Simulation summary

pristine rutile TiO2(110), reaction Ti* + WCl6(g) → [1 W in Ti's place, with 2 Cl adsorbed]* + TiCl4(g) at a top Ti atom (originally bonded to 5 O), 1.15 nm² slab cell | r²SCAN+rVV10 (remark: not checked against measurements; sensitive to the slab's thickness) | conversion energy ΔE_conv -1.33 eV
amorphous Ga-Zn oxide (Ga:Zn = 1:2), O atom (bonded to 2 Ga at 1.80 to 1.81 Å), defect-free, quenched sample 2 | HSE06 on r²SCAN geometries (remark: such values missed their lab check; a learned potential made the glass; the sign means little, as η is near 1) | ¹⁷O quadrupolar coupling constant C_Q -4.90 MHz
MoSi2 in I4/mmm, freestanding 0.78-nm-thick (001)-oriented thin film, atomic layers: 6, termination: Si on Mo (both surfaces), as-cut outer layer spacing: 1.29 Å, adsorbate: Cl (ordered, top surface), coverage: 9.7 atoms/nm² | DFT-r2SCAN | optimized spacing between layers 1 and 2, counted from the top surface 1.299 angstrom | optimized spacing between layers 2 and 3, counted from the top surface 1.279 angstrom | optimized spacing between layers 3 and 4, counted from the top surface 1.276 angstrom
surface reaction CH2CNCH(ads) + O(ads) → CHCNCH(ads) + OH(ads) on Ir(111) | r²SCAN+rVV10//rev-vdW-DF2 (remark: not checked against measurements) | surface reaction energy ΔE, each adsorbate in its own cell -0.06 eV
4L-MoSe2 in the AbA-BcB-AbA-BcB configuration, stacking listed bottom to top, anions in uppercase, symmetric dual-gate doping, electronic temperature 300 K, fixed atomic positions | rev-vdW-DF2 (remark: not checked against measurements; rough if the carriers fill a light pocket) | Fermi-level offset E_F − E_v at a p-type sheet carrier concentration of 3×10¹³ cm⁻² -56 meV | Fermi-level offset E_F − E_v at a p-type sheet carrier concentration of 1×10¹³ cm⁻² -9 meV | Fermi-level offset E_F − E_v at a p-type sheet carrier concentration of 0.3×10¹³ cm⁻² 30 meV | μ − E_CBM at an areal electron density of 0.3×10¹³ cm⁻² -69 meV | μ − E_CBM at an areal electron density of 1×10¹³ cm⁻² -36 meV | μ − E_CBM at an areal electron density of 3×10¹³ cm⁻² -2 meV
SiF3N(CH3)2(ads) → N(CH3)2(ads) + SiF3(ads) on Si-terminated t-WSi2(112) | harmonic transition-state theory on r²SCAN+rVV10//rev-vdW-DF2 (remark: the same calculation in rev-vdW-DF2 missed its lab check on barriers) | log10 k_fwd (s⁻¹) at 200 °C 4.6 | log10 k_fwd (s⁻¹) at 300 °C 5.8 | log10 k_fwd (s⁻¹) at 400 °C 6.8 | log10 k_b (s⁻¹ per site, unit coverages) at 300 °C -1.3 | log10 of the reactive sticking probability at 300 °C -3.9
gaseous Al(vinyl)3, name: trivinylaluminium | B2GP-PLYP-D3(BJ)//ωB97X-D3(BJ) (remark: not checked against measurements) | adiabatic ionisation energy 8.92 eV | electron affinity E(optimized neutral) − E(optimized anion) 0.18 eV | anion vertical detachment energy 0.80 eV
reaction Rh(acac)(CO)2* → Rh(acac)(CO)* + CO* on Rh(111) precovered with 10.2 H per nm², 1.57 nm² cell, acac: acetylacetonate | rev-vdW-DF2 (remark: this method missed its lab check on clean surfaces' barriers) | barrier height from the adsorbed reactant to the transition state 0.29 eV | transition-state level on the energy profile, with the gas-phase reactant as zero -2.62 eV | difference in gas-referenced transition-state energy between the covered and clean surfaces (covered − clean) 0.42 eV
amorphous Ga2O3, Ga atom (neighbours O at 1.91, 1.91, 1.91 and 1.92 Å; nearest metal Ga at 2.90 Å; 1.66 Å from the defect) at an O vacancy (charge +1; the missing O was bonded to 3 Ga; nearest metals Ga at 1.7 Å, Ga at 2.0 Å, Ga at 2.3 Å, Ga at 3.3 Å and Ga at 3.3 Å) | DFT-r2SCAN (remark: not checked against measurements; a learned potential made the glass; this method's Ga and In couplings were 30 to 70% too small in two measured radicals; the isotropic part lacks core polarization; this form is never the stable one in HSE06) | ⁶⁹Ga isotropic hyperfine coupling constant 652 MHz | principal ⁶⁹Ga hyperfine coupling constant of smallest magnitude 615 MHz | principal ⁶⁹Ga HFCC (middle in magnitude) 620 MHz | principal ⁶⁹Ga hyperfine coupling constant of largest magnitude 720 MHz
4H-SiC, B interstitial defect (B_i), total magnetization (μB): 0 for q = +1, 1 for q = 0, metastable minimum for q = +1 | HISS + one-dimensional multiphonon theory with HSE06 coupling (remark: one charge is never the lowest (negative U); other routes probably dominate; such values missed their lab check badly, and real capture can be far faster) | electron capture cross section by direct multiphonon emission at room temperature for the defect in charge state +1 2.2e-18 cm² | σ_p (direct multiphonon, 300 K, q = 0) 1.4e-23 cm²
removal of one oxygen atom from an isolated OsOCl3 molecule to leave OsCl3 | PBE0-D3(BJ)//ωB97X-D3(BJ) (remark: not checked against measurements) | BDE at 0 K 5.05 eV
gas-phase ion-pair formation e⁻ + InCl3(OMe2) → InCl2(OMe2)⁺ + Cl⁻ + e⁻ | PBE0-D3(BJ)//ωB97X-D3(BJ) (remark: not checked against measurements) | thermodynamic threshold energy at 0 K 7.31 eV
Ta2AlC MAX phase in P6_3/mmc | RPBE (remark: not checked against measurements) | electron-phonon mass enhancement parameter λ 0.317 | transport electron-phonon coupling constant λ_tr along a 0.327 | λ_tr,c 0.312 | logarithmic mean phonon energy, ω_log 20.9 meV
gaseous TeOF3, name: trifluorooxotellurium | CCSD(T)//ωB97X-D3(BJ) (remark: not checked against measurements; a ground state's spin is unsure) | adiabatic ionisation energy 10.93 eV
ligand exchange between [SiO2(OH)2]²⁻ and C6H8O7 in water (yielding [Si(C6H5O7)(OH)3]²⁻ + H2O), ligand, in any protonation state: citrate | ωB97M-V/SMD//B3LYP-D4 with 12 explicit outer waters plus a DLPNO-CCSD(T) correction found without them (remark: not checked against measurements, and ωB97M-V/SMD's mean absolute error on binding constants is 1.8 log units) | log K at 25 °C 13.7
gas-phase ion-pair formation e⁻ + TiCpF2 → TiCpF⁺ + F⁻ + e⁻ | r²SCAN-D4//ωB97X-D3(BJ) (remark: not checked against measurements) | thermodynamic threshold energy at 0 K 9.40 eV
GaAs in F-43m, Zn_Ga substitutional defect at a 90° Shockley partial with As core, Burgers vector 1/6⟨112⟩, line along ⟨110⟩, glide plane (111), core structure: glide set, with the double-period reconstruction, one defect per 16.0 Å of line | HSE06 on r²SCAN geometries (remark: the same calculation in r2SCAN missed its lab check in Si; includes the potential of a charged line, which depends on the cell) | defect–dislocation interaction energy at defect charge q = -1, with attraction counted as positive 0.59 eV
monoclinic HfO2 in P2_1/c, H–N complex (H_i–N_i), charge +2, atom: Hf with 7 O at 2.02 to 2.25 Å, 1 H at 2.38 Å and 1 N at 2.45 Å, 2.4 Å from the defect | DFT-r2SCAN | net Bader charge on Hf in the ground state 2.61 e | Bader charge difference Δq of Hf (defective minus pristine crystal) -0.04 e
outward diffusion of C at the Si-terminated Mo3Si(110) surface, 1.5 C atoms/nm², from its most stable site up to 2.15 Å deep to that on the surface | RPBE + harmonic transition-state theory on rescaled rev-vdW-DF2 geometries and vibrations (remark: not checked against measurements) | log10 k (k in s⁻¹) at 200 °C 7.4 | log10 k (k in s⁻¹) at 300 °C 8.4 | log10 k (k in s⁻¹) at 400 °C 9.1
gaseous BFI2, name: fluorodiiodoborane | r²SCAN-D4//ωB97X-D3(BJ) (remark: not checked against measurements) | ionization energy (adiabatic, cation rearranged) 9.37 eV | electron affinity E(optimized neutral) − E(optimized anion) 1.07 eV | anion vertical detachment energy 2.17 eV
Al3Nb in I4/mmm, Cu atom occupying an Al lattice site (CuAl), Al 4d site, D0_22 structure | DFT-r2SCAN | point-defect relaxation volume from a 256-site supercell calculation -2.3 Å^3 | minimum interatomic distance between the defect atom and Al 2.63 angstrom | Bader charge of the Cu defect atom -1.03 e
unsupported orthorhombic GeO2(001) film (α-PbO2 type, Pbcn, 8 cation layers), indices in the a, b, c = 4.3, 5.3, 4.8 Å setting, adsorbate-free | PBEsol on r²SCAN+rVV10 geometries (remark: not checked against measurements) | E_surf (mean of both faces) 1.4 J m⁻² | formation energy from the bulk rutile polymorph (P42/mnm) 350.3 meV per cation | E_bulk(parent crystal) − E_bulk(rutile, P42/mnm) 98.0 meV per cation | size of the vacuum-level shift from one face to the other 0.00 eV
clean Mo(110), reaction Ru(EtCp)(NC4H4) → C11H12NRu* + H* (by C-H scission; Ru(EtCp)(NC4H4) = (ethylcyclopentadienyl)(pyrrolyl)ruthenium), in-plane cell area 1.12 nm² | r²SCAN+rVV10 | Bader charge of the reacting Mo atom at the transition state 0.34 e | Bader charge of the reacting C atom at the transition state -0.36 e | Bader charge of the reacting H atom at the transition state -0.16 e
ZnInGaO4 in R3m, W atom occupying a Ga lattice site (WGa), ordered host, 1×10²⁰ defects per cm³ in charge state +3, at 300 K, within the RTA, excluding free-carrier scattering | r²SCAN + T-matrix and Boltzmann transport (remark: this method missed its lab check on dopants that give free carriers; the defect's scattering is probably a little low; the real, disordered material conducts heat much less well) | phonon frequency at 50% thermal conductivity accumulation 1.3 THz | phonon mean free path ℓ at which the normalised accumulated κ is 50% 250 nm
MgO, P atom occupying an O lattice site (PO), charge +2, spin 1/2, about C2 symmetry, nucleus: O with 6 Mg at 2.07 to 2.14 Å, 3.24 Å from the atom with the most spin, mean of 2 alike | DFT-HSE06 (remark: this charge is never the stable one) | smallest-magnitude principal value of the ¹⁷O hyperfine tensor -1.72 MHz | intermediate-magnitude principal value of the ¹⁷O hyperfine tensor -1.72 MHz | ¹⁷O A-tensor eigenvalue of largest magnitude -9.28 MHz | core contribution to the ¹⁷O Fermi contact term 1.89 MHz
gas-phase silyl group transfer between GaF3 and SiH2Cl2 producing Ga(SiHCl2)F2 and HF | PBE0-D3(BJ)//ωB97X-D3(BJ) (remark: not checked against measurements) | enthalpy change of the reaction at 298 K 33.6 kJ mol⁻¹
an O vacancy near the interface of amorphous SiO2 on amorphous InGaZnO4 (model 2), 2.3 Å into the amorphous InGaZnO4 from interface 1, at a site bonded to 1 Ga + 1 In + 1 Zn | DFT-HSE06 (remark: one site in one model; one charge is only metastable; the defect moves or rebonds away from this site; not converged with the cell's size; an unsure charge correction; a lower structure may be missing; this method missed its lab check; includes rebonding) | charge transition level above the a-InGaZnO4 VBM for +1 → +2, at the fixed geometry of the initial charge state 1.01 eV | total mass-weighted displacement, +2/+1 28.2 amu^½ Å
CoSi2/Al0.67Sc0.33N/CoSi2 stack in short circuit ((0001)-oriented wurtzite film, Si-terminated (111) electrodes), 8 cation planes thick, ordered alloy with zigzag chains of the rarer cation, fluorite-type CoSi2 strained to fit the film, abrupt single-domain model | PBEsol on r²SCAN+rVV10 geometries (remark: not checked against measurements; an electrode reconstructed) | internal electric field along the film normal (positive along the polarization) 0.8 MV/cm
gas-phase reaction ZnCl(OSiMe3) → ZnCl + OSiMe3 | PBE0-D3(BJ) | r(Zn-O), leaving ligand, reactant geometry 1.740 angstrom | total Wiberg-Mayer bond order to the leaving ligand 0.45 | relaxed force constant of the dissociating bond 388 N/m | q_Bader(leaving ligand) in the reactant -0.62 e | D_e (frozen fragment geometries) 418 kJ mol⁻¹
InN, Cu atom occupying an In lattice site (CuIn) | r²SCAN with HSE06 band edges (remark: an unsure finite-size correction; less sure for a partly filled d or f shell; this method missed its lab check) | (+2/+1) thermodynamic transition level above the valence band edge 0.34 eV | (+2/+1) thermodynamic transition level below the conduction band edge 0.34 eV | (+1/0) thermodynamic transition level above the valence band edge 0.62 eV | (+1/0) thermodynamic transition level below the conduction band edge 0.06 eV
amorphous Y2Si2O7, reaction Y-O + H2O → Y-OH + H-O of one molecule with one Y-O bond, at one 2.31 Å bond picked as typical, with the attacked Y bonded to 7 O, and the leaving O to 1 Si and 2 Y at angles of 87° and 127° to the bond | r²SCAN on r²SCAN+rVV10 geometries (remark: the same calculation in r2SCAN+rVV10 missed its lab check on reaction energies; a learned potential made the glass; other bonds change too; the search is unsure in glasses with a metal; the attacked bond doesn't fully break) | Δ_rE relative to the infinitely separated molecule and glass, negative if exoergic 0.25 eV
hydroxylated monoclinic ZrO2(-111), with 4.5 bridging OH per nm², reaction [C4H8O]H* + Ru(EtCp)2 → [C4H8O]Ru(EtCp)* + EtCpH (Ru(EtCp)2 = bis(ethylcyclopentadienyl)ruthenium) at a full inhibitor layer of butanal (bound by butanal + H* → C4H9O*; 3.0 per nm²), 1.33 nm² cell | optB88-vdW//r²SCAN+rVV10 (remark: not checked against measurements; from a constrained structure, not a true saddle) | transition-state energy referenced to the reactants at infinite separation 1.01 eV | surface reaction barrier starting from the adsorbed state 1.89 eV